[DFT (LDA)] YLa5As6 (C2/m, #12), (010) slab, 19.3 Å film: DOS within ~0.2 eV of E_F = 0.217 states/eV per atom
[DFT-HSE06] AlIn2N2P (Imm2, #44) (remark: doubtful: it includes the strain energy of another functional's geometry): formation energy per atom = 0.06 eV per atom
[DFT-r2SCAN] Cd2Ag3CuSi2Te8 (C2, #5): electron effective mass m* = 0.09 mₑ
[DFT-HSE06] WVTaSi6 (Fmm2, #42) (remark: doubtful: it includes the strain energy of another functional's geometry): formation energy per atom = -0.41 eV per atom
[DFT-PBEsol] CrB-type YSi (Cmcm): formation energy per atom = -0.93 eV per atom [experimental value: formation enthalpy -135 kJ/mol, or -0.698 eV/atom (298 K)]
[DFT (LDA)] U2SbAsSe2 (P21/m), (010) surface, 6.0 Å film: electron work function = 4.01 eV
[r2SCAN+rVV10] GaNi2La2 (P4/mbm, #127), (100) slab, 10.8 Å film: DOS within ~0.2 eV of E_F = 0.826 states/eV per atom
[mBEEF] CdFrI3 (C2/m, #12), (001) slab, 18.2 Å film: electron affinity χ = 2.79 eV